{"compound": "H⁺ release from [Ga(C3H4N2)2(H2O)4]³⁺ to form [Ga(C3H4N2)2(OH)(H2O)3]²⁺ in aqueous solution", "system": "ligand, in any protonation state: pyrazole", "method": "r2SCAN-D4/SMD//B3LYP-D4 with 12 explicit outer waters", "remark": "the same calculation in ωB97M-V/SMD missed its lab check; the method's mean absolute error on like measurements is 2.6 log units", "ionisation constant pKa at 25 °C": 2.1}